Crystal  System  Functional  Remark  Kinetic isotope effect on the forward rate, hydrogen over deuterium (at 125 °C)  Kinetic isotope effect on the forward rate, hydrogen over deuterium (at 400 °C)
O vacancy near the interface of SiO2-on-Si(001) (structure model 3)  2.0 Å into the amorphous SiO2 from interface 1, total charge +1, reaction: among the atoms of Si-H-Si, a step that breaks Si-H and forms Si-Si and O-H  r2SCAN + harmonic transition-state theory  one path at one site in one model; a more direct path may be much lower; only H's modes are counted; no tunnelling; not checked against measurements  1.9  1.6